First-principles data

Task: estimate the hybrid DFT (HSE06) result for orthorhombic Ba2P2O7.
Answer: high-frequency dielectric constant ε_∞ 2.55, refractive index n 1.60, birefringence magnitude 0.004, optical reflectivity at photon energies below E_g 0.053 and electronic contribution to the polarizability 14.8 Å³ per formula unit